First-principles data

1. CdTe (F-43m) with Na replacing 1.56% of the Cd atoms (2.3×10²⁰ cm⁻³), without spin-orbit coupling, r2SCAN+rVV10 cell size and shape kept as before doping, periodically spaced neutral dopants: r2SCAN (remark: not checked against measurements) calculated band gap E_g of the undoped host 1.208 eV
2. β-Ga2O3 (C2/m) with Pb on 4.17% of the Ga sites (1.6×10²¹ cm⁻³), periodic array of neutral dopants, site beside 6 O, at the undoped r2SCAN lattice, site symmetry m, no spin-orbit coupling: LAK on r2SCAN geometries (remark: not checked against measurements) calculated band gap E_g of the undoped host 3.243 eV
3. O-doped 2H-MoSe2 (P63/mmc, 6.25% of Se sites substituted, 2.0×10²¹ cm⁻³), layered crystal in bulk form, neutral dopant superlattice, r2SCAN+rVV10 cell parameters of the undoped host, SOC excluded: r2SCAN on r2SCAN+rVV10 geometries (remark: not checked against measurements) calculated band gap E_g of the undoped host 0.998 eV
4. CdSe:Br (wurtzite, P6₃mc) with Br replacing 1.39% of the Se atoms (2.4×10²⁰ cm⁻³), without spin-orbit coupling, r2SCAN+rVV10 cell size and shape kept as before doping, periodically spaced neutral dopants: TASK on r2SCAN geometries (remark: not checked against measurements) calculated band gap E_g of the undoped host 2.083 eV
5. molybdenum-doped rutile GeO2 (P42/mnm), 4.17% Ge-site substitution, 1.5×10²¹ cm⁻³, without spin-orbit coupling, periodic arrangement of neutral dopant atoms, undoped bulk r2SCAN cell dimensions: HSE06 on r2SCAN geometries (remark: not checked against measurements) calculated band gap E_g of the undoped host 3.720 eV
6. CdTe (F-43m) with Cl replacing 6.25% of the Te atoms (9.0×10²⁰ cm⁻³), without spin-orbit coupling, r2SCAN+rVV10 cell size and shape kept as before doping, periodically spaced neutral dopants: r2SCAN (remark: not checked against measurements) calculated band gap E_g of the undoped host 1.208 eV
7. F-doped 2H-MoS2 (P63/mmc, 6.25% of S sites substituted, 2.3×10²¹ cm⁻³), bulk layered material, dopants in the neutral charge state, periodically repeated, pristine-host r2SCAN+rVV10 cell, Cs (m) point symmetry at the dopant site, without SOC: LAK on r2SCAN+rVV10 geometries (remark: not checked against measurements) calculated band gap E_g of the undoped host 1.080 eV
8. SiGe (F-43m) with Se on 3.12% of the Si sites (7.3×10²⁰ cm⁻³), ordered alloy, periodic array of neutral dopants, at the undoped r2SCAN lattice, site symmetry -43m, no spin-orbit coupling: HSE06 on r2SCAN geometries (remark: not checked against measurements) calculated band gap E_g of the undoped host 1.091 eV